Computed values

Formula, Space group, Functional, Result
TiTaTe4, "P2/m, monoclinic", r2SCAN+rVV10, heat of formation -0.6 eV/atom
IrVO4, "Cmcm, orthorhombic", r2SCAN, D_calc 6.89 g cm⁻³; formation energy ΔE_cp relative to the most competing phases 42 meV/atom; atomization energy per atom 5.62 eV/atom
AgNiBr3, "R-3, rhombohedral", r2SCAN+rVV10, net spin moment 0.0 μ_B/atom
lutetium oxychloride, "C2/m, monoclinic", G0W0 from r2SCAN (with r2SCAN's spin-orbit coupling added), "computed lowest direct energy gap at the G0W0 level including spin–orbit interaction 6.71 eV; computed direct QP gap minus fundamental QP gap (G_0W_0, SOC included) 0.02 eV"